Simulation summary

Ti$_{6}$VSiC$_{4}$ (space group P$\bar{6}$m2, No. 187), (10$\bar{1}$0) biaxial strain, ε = +1%
functional: PBEsol
mean atomic volume: 12.1 Å3/atom

AlB2-type titanium diboride (space group P6/mmm, No. 191), P = 8 GPa
functional: PBE
density of electronic states g(E) within roughly 0.2 eV on either side of the Fermi level: 0.127 states/eV per atom